Computed values

mBEEF run on MgCu2SiSeTe3 (Cm) (remark: doubtful) finished: effective mass of electrons = 0.16 m₀
DFT (r2SCAN) run on CdZn3O4 (P-4m2) finished: effective mass of electrons = 0.13 m₀
SG4 run on Rb2SiSe3 (P-1) finished: effective mass of electrons = 0.90 m₀
MGGAC run on Cs3SbF6 (R3) (remark: doubtful) finished: effective mass of electrons = 1.42 m₀
HISS run on LuGaO3 (R-3c) finished: effective mass of electrons = 0.39 m₀
MGGAC run on InBiSb2O6 (Pc) (remark: doubtful) finished: effective mass of electrons = 0.75 m₀
DFT (r2SCAN) run on CsPOBrCl3 (P1) (remark: doubtful) finished: effective mass of electrons = 3.46 m₀
DFT-PBEsol run on ScVO4 (Cmcm) finished: effective mass of electrons = 1.07 m₀
DFT-PBEsol run on Cs2SrPbCl6 (Fm-3m) finished: effective mass of electrons = 0.56 m₀
r²SCAN+SOC run on Ba4N2FBr (R-3m) finished: effective mass of electrons = 0.61 m₀
DFT (r2SCAN) run on BeZn2CdTe4 (P-42m) finished: effective mass of electrons = 0.16 m₀
DFT-PBEsol run on Rb2Cs2HgP2 (R-3m) finished: effective mass of electrons = 0.28 m₀
DFT (r2SCAN) run on Cd4ZnS2Se3 (Imm2) finished: effective mass of electrons = 0.12 m₀
r²SCAN+D3(BJ) run on BaPtSeO6 (P312) finished: effective mass of electrons = 1.13 m₀
DFT (r2SCAN) run on SrNiSO6 (P312) finished: effective mass of electrons = 2.97 m₀
HISS run on In4P2BiSb (P-4m2) (remark: doubtful: the gap is so narrow that the bands may be inverted) finished: effective mass of electrons = 0.02 m₀
DFT (r2SCAN) run on Rb2LaScS4 (P2/m) (remark: doubtful) finished: effective mass of electrons = 0.74 m₀
DFT-PBEsol run on Cd3PbSe4 (R3m) finished: effective mass of electrons = 0.20 m₀
r²SCAN+D3(BJ)-ATM run on Mg2ZnCdPt2O8 (Imm2) finished: effective mass of electrons = 0.47 m₀
MVS run on Ga5P3As2 (Imm2) (remark: doubtful) finished: effective mass of electrons = 0.33 m₀
DFT-PBEsol run on SrBe2PAs (I4mm) finished: effective mass of electrons = 0.60 m₀
HSE06+D3(BJ) run on Na2HOCl (P4mm) finished: effective mass of electrons = 0.44 m₀
DFT (r2SCAN) run on AlAsO4 (Cmmm) finished: effective mass of electrons = 0.33 m₀
LDA+SOC run on Al3P2As (C222) finished: effective mass of electrons = 0.30 m₀
hybrid DFT (HSE06) run on Mg2Cd2Te3S (Cm) finished: effective mass of electrons = 0.17 m₀
HISS run on Cs2K2BeAs2 (R-3m) finished: effective mass of electrons = 0.29 m₀
hybrid DFT (HSE06) run on BaSrCaS3 (C2/m) (remark: doubtful) finished: effective mass of electrons = 0.43 m₀
PBEsol+U run on TiSiO4 (I-4m2) (remark: doubtful) finished: effective mass of electrons = 1.25 m₀
DFT (r2SCAN) run on Ba2SeS2 (C2/m) finished: effective mass of electrons = 0.43 m₀
DFT-PBEsol run on GaNbO4 (Pnc2) (remark: doubtful) finished: effective mass of electrons = 1.48 m₀
MGGAC run on MgCd2HgTe4 (Amm2) finished: effective mass of electrons = 0.14 m₀
DFT (r2SCAN) run on Cs3KBeBi2 (R3m) finished: effective mass of electrons = 0.27 m₀